DFT results

Q: What does DFT (PBEsol) give for Pb2BiTaO6 (lead bismuth tantalum oxide) [I4/m, No. 87]?
A: The enthalpy of formation is -1.8 eV/atom.

Q: What does DFT (r2SCAN) give for Hf2Zr2Se5Te3 [Pm, No. 6]?
A: The density of electronic states g(E) within roughly 0.4 eV on either side of the Fermi level is 0.162 states/eV per atom.

Q: What does mBJ give for CaPbSn2O6 [Pmm2]?
A: The theoretical band gap is 3.1 eV.

Q: What does DFT (PBEsol) give for rock-salt TiN [Fm-3m]?
A: The density of electronic states g(E) within roughly 0.2 eV on either side of the Fermi level is 0.405 states/eV per atom, the Fermi-surface average of vF is 7.283 10⁵ m/s, the direction-averaged Drude plasma frequency is 7.863 eV and the orientation-averaged ρλ product is 5.951 10⁻¹⁶ Ω m².
Measurements on TiN (Fm-3m) find a plasma energy of 7 eV.

Q: What does DFT (PBE) give for AuCuGe2 (gold copper germanide) [P-3m1, No. 164]?
A: The density of electronic states g(E) within roughly 0.2 eV on either side of the Fermi level is 0.354 states/eV per atom and the Fermi-surface average of vF is 9.904 10⁵ m/s.

Task: estimate the DFT (PBE) result for antiperovskite Ca3SnO ([001] axis strained by +2.25%, remaining dimensions unchanged).
Answer: average nearest-neighbor distance 2.636 Å, minimum first-shell coordination distance d_min of O 2.424 Å and first-shell O bond distance (max.) 2.479 Å

Q: What does DFT-LDA give for NaAs [P212121] (at 4 GPa)?
A: The electron band mass is 0.24 m_e.

Q: What does SevenNet-0+D3(BJ) (machine-learned potential) give for KBr (potassium bromide) [Fm-3m, No. 225] (at the lattice parameters of KI)?
A: The bulk elastic modulus is 5 GPa.
In the lab, unstrained KBr (NaCl structure, Fm-3m) shows a bulk modulus of 14.8 GPa (298 K, adiabatic).

Q: What does hybrid DFT (HSE06) give for MnCl2 (manganese chloride) [C2/m, No. 12] ((001) plane strained biaxially by -1.2%)?
A: The theoretical band gap is 4.9 eV.

Task: estimate the DFT (PBEsol) result for cubic K2SnBr6.
Answer: Poisson's ratio from the Hill-averaged bulk and shear moduli 0.296, speed of sound (longitudinal, polycrystalline) 2.420 km/s, polycrystalline transverse sound velocity 1.303 km/s and Debye temperature derived from elastic moduli 135.9 K

Q: What does DFT (PBEsol) give for InGaO3 (indium gallium oxide) [R-3, No. 148]?
A: The theoretical min. direct gap is 1.852 eV.
In experiments on InGaO3 (β-Ga2O3 type, C2/m), the band gap is 3.3 eV (approximate).

Q: What does PBE+D3(BJ) give for AgSbOTe [P3m1, No. 156] (under 4 GPa pressure)?
A: The density of electronic states g(E) within roughly 0.4 eV on either side of the Fermi level is 0.414 states/eV per atom.

Q: What does DFT (PBEsol) give for a sheet of BiI3?
A: The E_vac − E_VBM is 6.3 eV.

Q: What does DFT-LDA give for ScBiAl2O6 (scandium bismuth aluminum oxide) [I-42m, No. 121] (under 7.5 GPa pressure)?
A: The a-axis lattice constant is 5.075 Å, the c is 7.350 Å, the ρ_calc is 7.084 g/cc, the average nearest-neighbor distance is 1.933 Å, the minimum first-shell coordination distance d_min of O is 1.838 Å and the first-shell O bond distance (max.) is 1.863 Å.

Task: estimate the DFT (PBE) result for Zr2CN [P4/mmm].
Answer: orientation-averaged ρλ product 11.52 10⁻¹⁶ Ω m², bulk resistivity × MFP, basal plane 11.91 10⁻¹⁶ Ω m², ρλ product along [001] 10.80 10⁻¹⁶ Ω m², Poisson's ratio from the Hill-averaged bulk and shear moduli 0.207, speed of sound (longitudinal, polycrystalline) 8.257 km/s and polycrystalline transverse sound velocity 5.021 km/s

Q: What does DFT (r2SCAN) give for HfGe3O8 [C2/m, No. 12] (at the lattice parameters of HfTi3O8)?
A: The theoretical min. direct gap is 1.909 eV.

Q: What does MACE-MPA-0 (machine-learned potential) give for PtSc2SnO6 (platinum scandium tin oxide) [P-6m2, No. 187]?
A: The volume per atom is 13 Å³ per atom.

Q: What does HSE06@PBE give for CsY2CAs [P4mm] (+0.5% biaxial strain in the (001) plane)?
A: The theoretical band gap is 1.2 eV.

Task: estimate the rev-vdW-DF2 result for trigonal Ge2Sb2Te5 (remark: doubtful: the k-points may have missed a band edge, or a crossing of bands).
Answer: theoretical band gap 0.2 eV
Experimentally, it has an optical gap of 0.5 eV (hexagonal).

Q: What does DFT (r2SCAN) give for Cd2SeTe [P4/mmm, No. 123] (at the lattice parameters of Sn2SeTe)?
A: The average nearest-neighbor distance is 3.102 Å and the average Cd-site bond length (6 nearest neighbors) is 3.104 Å.

Task: estimate the r2SCAN+D3(BJ) result for TiWO5 [I4mm] (on the lattice of SnWO5) (remark: doubtful).
Answer: electron band mass 0.44 m_e

Q: What does DFT-LDA give for a two-dimensional crystal of TaMoSe3Te?
A: The density of electronic states g(E) within roughly 0.2 eV on either side of the Fermi level is 0.570 states/eV per atom.

Q: What does rev-vdW-DF2 give for FeNbSe4 (iron niobium selenide) [P-6m2, No. 187]?
A: The a-axis lattice constant is 3.389 Å, the c is 12.23 Å, the ρ_calc is 6.342 g/cc, the average nearest-neighbor distance is 2.509 Å, the minimum first-shell coordination distance d_min of Fe is 2.425 Å and the first-shell Fe bond distance (max.) is 2.425 Å.

Task: estimate the SevenNet-0+D3(BJ) (machine-learned potential) result for CSiO4 [F222].
Answer: enthalpy of formation -1.8 eV/atom

Task: estimate the DFT (PBEsol) result for Sn2GeSi [R3m, No. 160].
Answer: enthalpy of formation 0.2 eV/atom

Task: estimate the SCAN result for intermetallic W3Ag [P2/m, No. 10].
Answer: density of electronic states g(E) within roughly 0.2 eV on either side of the Fermi level 0.674 states/eV per atom

Q: What does PW91 give for CsCl-type RuSi [Pm-3m, No. 221] (at the lattice parameters of RuAl) (remark: without LO-TO splitting)?
A: The maximum zone-center phonon frequency (no LO-TO splitting) is 154 cm⁻¹.

Task: estimate the DFT (PBEsol) result for Sc2InAlN4 (scandium indium aluminum nitride) [Pmmm, No. 47] (under 10 GPa pressure) (remark: without LO-TO splitting).
Answer: maximum zone-center phonon frequency (no LO-TO splitting) 685 cm⁻¹

Task: estimate the MACE-MPA-0 (machine-learned potential) result for HfGe2VO8 [C222, No. 21].
Answer: lowest optical phonon frequency at Γ (imaginary shown as negative) 109.9 cm⁻¹

Q: What does GFN1-xTB (tight binding) give for InGa2P2As [P3m1, No. 156] (under 4 GPa pressure)?
A: The lowest optical phonon frequency at Γ (imaginary shown as negative) is 29.19 cm⁻¹.

Q: What does PBE+D3(BJ) give for ZrTiSe4 (zirconium titanium selenide) [P2/m, No. 10] ((100) plane strained biaxially by +1%)?
A: The energy difference ΔE with respect to the unstrained lattice is 1.598 meV/atom and the average in-plane normal stress (+ tensile, − compressive) is 1.243 GPa.

Q: What does PET-OMAD-S (machine-learned potential) give for Ba3SrSi8 (barium strontium silicide) [Cmmm, No. 65] ((001) plane strained biaxially by +0.8%)?
A: The volume per atom is 24 Å³ per atom.